Computed values

Calculations on MoCl5 adsorbed on a full inhibitor layer of bis(dimethylamino)dimethylsilane (bound by SiMe2(NMe2)2 → SiC4H12N* + C2H6N*; 1.1 per nm²) on bare TiN(100) slab (1.78 nm² supercell) with r2SCAN+rVV10 yield a shortest distance from the molecule's Cl to the surface's Ti of 2.50 Å, a height of the precursor's Mo above the undisturbed layer's top heavy atom of 1.2 Å and a net Bader charge of the adsorbed molecule of -1.59 e.